- TiSi2 (Cmcm), Nb on Si's site, the lowest of the inequivalent sites: PBEsol on r2SCAN geometries (remark: not checked against measurements) heat of solution of niobium (references: bulk Nb and bulk Si) 1.23 eV
- TaN (P-62m), interstitial Li: optB86b-vdW on r2SCAN geometries (remark: not checked against measurements; may not be converged with the cell's size) solution energy of Li relative to bulk Li 4.65 eV
- an extra Ge atom in amorphous SiOCN with 11% H, charge 0, mean over cells' lowest sites: r²SCAN (remark: not checked against measurements; the glass is a bond-switching model) solution energy relative to bulk Ge 1.48 eV, solution energy referenced to the isolated Ge atom -2.40 eV
- additional molybdenum atom in the amorphous La2Si2O7 matrix, q = +5 e, Fermi level in mid-gap, arithmetic mean over the global-minimum sites of the cells: HSE06 on r2SCAN geometries (remark: not checked against measurements; a learned potential made the glass) solution energy referenced to the isolated Mo atom -5.22 eV
- V2AlC (P6_3/mmc), Os_V defect: optB86b-vdW on r2SCAN geometries (remark: not checked against measurements) heat of solution of osmium (references: bulk Os and bulk V) 1.39 eV
- Ti2AlN (P63/mmc), Ag on N's site: r²SCAN (remark: not checked against measurements) defect formation energy of dissolved Ag, chemical potentials set by bulk Ag and N2 10.23 eV
- Mo3Al (Pm-3n), Sb on Mo's site, rich limits set by the pure elements or spontaneous vacancies, ignoring other compounds: r²SCAN (remark: not checked against measurements) Sb impurity formation energy in the Mo-rich limit, referenced to bulk Sb 2.54 eV, Sb impurity formation energy in the Al-rich limit, referenced to bulk Sb 2.20 eV
- Ni2Si (Pnma), Ir on Ni's site, the lowest of the inequivalent sites, rich limits set by the pure elements or spontaneous vacancies, ignoring other compounds: r²SCAN (remark: not checked against measurements) Ir impurity formation energy in the Ni-rich limit, referenced to bulk Ir 0.01 eV, Ir impurity formation energy in the Si-rich limit, referenced to bulk Ir -0.78 eV
- TiB2 (P6/mmm), Y_Ti defect: r²SCAN (remark: not checked against measurements; may not be converged with the cell's size) heat of solution of yttrium (references: bulk Y and bulk Ti) 2.90 eV
- TaC (Fm-3m), Cd_C defect, element-rich limits at μ_i = μ_i(pure element) or where a vacancy formation energy reaches zero, other compounds neglected: optB86b-vdW on r2SCAN geometries (remark: not checked against measurements) Cd impurity formation energy in the Ta-rich limit, referenced to bulk Cd 6.67 eV, Cd impurity formation energy in the C-rich limit, referenced to bulk Cd 7.27 eV
- amorphous InGaZnO4, one Ne atom, at one cell's lowest site, centred 2.09 Å from the nearest atom of the undisturbed glass, closest contact Ne to O 2.42 Å: rev-vdW-DF2 on r2SCAN+rVV10 geometries (remark: not checked against measurements; a learned potential made the glass) ΔE_sol (free gas → dissolved state, negative if exothermic) 0.69 eV
- TiAl3 (I4/mmm), Cr_Ti defect: RPBE on r2SCAN geometries (remark: not checked against measurements) heat of solution of chromium (references: bulk Cr and bulk Ti) 1.14 eV
- RhSi (Pnma), Li_Si defect, element-rich limits at μ_i = μ_i(pure element) or where a vacancy formation energy reaches zero, other compounds neglected: RPBE on r2SCAN geometries (remark: not checked against measurements) Li impurity formation energy in the Rh-rich limit, referenced to bulk Li -0.07 eV, Li impurity formation energy in the Si-rich limit, referenced to bulk Li 1.51 eV
- GeSe2 (amorphous), one Kr atom, site of lowest insertion energy in one supercell, nearest atom of the unperturbed glass 3.57 Å from its center, tightest contact Kr–Se 3.72 Å: r2SCAN on r2SCAN+rVV10 geometries (remark: not checked against measurements; a learned potential made the glass) ΔE_sol (free gas → dissolved state, negative if exothermic) -0.01 eV
- OsAl (Pm-3m), Ag_Al defect: PBEsol on r2SCAN geometries (remark: not checked against measurements) heat of solution of silver (references: bulk Ag and bulk Al) 3.30 eV
- Ta4N5 (I4/m), In_N defect, lowest-energy inequivalent site: r²SCAN (remark: not checked against measurements) defect formation energy of dissolved In, chemical potentials set by bulk In and N2 6.21 eV
- MoP (P-6m2), Nb_Mo defect: RPBE on r2SCAN geometries (remark: not checked against measurements) heat of solution of niobium (references: bulk Nb and bulk Mo) -0.58 eV
- amorphous SiOₓ with x = 1.5 (modelled as Si44O66), one HF molecule, at one cell's lowest site, centred 2.68 Å from the nearest atom of the undisturbed glass, closest contact H to O 1.73 Å: PBE0-D3(BJ) on r2SCAN+rVV10 geometries (remark: not checked against measurements; the glass is a bond-switching model) ΔE_sol (free gas → dissolved state, negative if exothermic) -0.46 eV
- RuSi (Pm-3m), Ga_Si defect: PBEsol on r2SCAN geometries (remark: not checked against measurements; may not be converged with the cell's size) heat of solution of gallium (references: bulk Ga and bulk Si) 0.36 eV
- NbC (Fm-3m), interstitial N, most stable site, N taken from NH3 with release of H2: PBEsol on rescaled r2SCAN geometries (remark: not checked against measurements; the defect's cell may have distorted, which slightly raises its energy) solution energy without ZPE correction 4.77 eV, E_sol incl. r2SCAN ZPE 4.34 eV
- additional cobalt atom in the amorphous In2O3 matrix, q = -1 e, Fermi level in mid-gap, arithmetic mean over the global-minimum sites of the cells: HSE06 on r2SCAN geometries (remark: not checked against measurements; a learned potential made the glass; charge or spin leaves the guest in some cells; an electronic state is unsure) solution energy referenced to the isolated Co atom -2.40 eV
- HfN (Fm-3m), interstitial V: r²SCAN (remark: not checked against measurements) solution energy of V relative to bulk V 8.57 eV
- RuAl (Pm-3m), In on Ru's site, rich limits set by the pure elements or spontaneous vacancies, ignoring other compounds: r²SCAN (remark: not checked against measurements) In impurity formation energy in the Ru-rich limit, referenced to bulk In 0.94 eV, In impurity formation energy in the Al-rich limit, referenced to bulk In -0.49 eV
- WN (Pm-3m), Sb_i defect: RPBE on r2SCAN geometries (remark: not checked against measurements; it pushes an atom of W off its site) solution energy of Sb relative to bulk Sb 5.66 eV
- an extra Sb atom in amorphous Hf41Si11N48, relaxed from the largest voids, mean over sites: r²SCAN (remark: not checked against measurements; a learned potential made the glass) solution energy relative to bulk Sb 1.03 eV
- WSi2 (I4/mmm), interstitial S, most stable site, S next to 6 Si and 2 W, S taken from H2S with release of H2: PBEsol on rescaled r2SCAN geometries (remark: not checked against measurements) solution energy without ZPE correction 6.72 eV, E_sol incl. r2SCAN ZPE 6.67 eV
- NbB2 (P6/mmm), Mn_i defect: RPBE on r2SCAN geometries (remark: not checked against measurements; it pushes an atom of B off its site) solution energy of Mn relative to bulk Mn 5.56 eV
- NbN (P-6m2), Hf_Nb defect, element-rich limits at μ_i = μ_i(pure element) or where a vacancy formation energy reaches zero, other compounds neglected: RPBE on r2SCAN geometries (remark: not checked against measurements) Hf impurity formation energy in the Nb-rich limit, referenced to bulk Hf -0.29 eV, Hf impurity formation energy in the N-rich limit, referenced to bulk Hf -2.20 eV
- Ga2O3 (amorphous), one Ar atom, site of lowest insertion energy in one supercell, nearest atom of the unperturbed glass 2.62 Å from its center, tightest contact Ar–O 2.85 Å: r2SCAN on r2SCAN+rVV10 geometries (remark: not checked against measurements; a learned potential made the glass) ΔE_sol (free gas → dissolved state, negative if exothermic) 0.52 eV
- TiAl (P4/mmm), one Cl atom captured by the Al monovacancy, Cl coordinated by 4 Ti and 4 Al, vacancy formation energy included, Cl referenced to Cl2 gas and removed Al to elemental Al: r2SCAN+rVV10 on rescaled r2SCAN geometries (remark: not checked against measurements; run without spin, though r2SCAN would give the crystal moments) solution energy without ZPE correction 1.53 eV, E_sol incl. r2SCAN ZPE 1.55 eV
- interstitial Ir atom in a-SiC:H with 42% H, q = +1 e, Fermi level in mid-gap, arithmetic mean over the global-minimum sites of the cells: r²SCAN (remark: not checked against measurements; the glass is a bond-switching model) solution energy relative to bulk Ir 1.65 eV, solution energy referenced to the isolated Ir atom -5.46 eV
- MoSi2 (I4/mmm), Ga_Mo defect, element-rich limits at μ_i = μ_i(pure element) or where a vacancy formation energy reaches zero, other compounds neglected: PBEsol on r2SCAN geometries (remark: not checked against measurements; may not be converged with the cell's size) Ga impurity formation energy in the Mo-rich limit, referenced to bulk Ga 4.42 eV, Ga impurity formation energy in the Si-rich limit, referenced to bulk Ga 2.62 eV